Computed values

Task: estimate the r2SCAN+rVV10 result for a gain peak (mostly the bend of OH bonded to Hf and Si) in the infrared difference spectrum (after less before, reacting groups only, field normal to the surface, 20 cm-1 line width) of the step O-HfCl3* + H2O2 → O-HfCl2(OOH)* + HCl (earlier: HfCl4 binds at O-H and loses Cl as HCl) on (101)-oriented alpha-cristobalite SiO2 with 4.9 Q3 Si-OH surface sites per nm² (cell covering 1.6 square nanometres) (remark: not checked against measurements; the product may have lower forms).
Answer: infrared intensity gained (per cell, as that of one line of the same height) 110 km/mol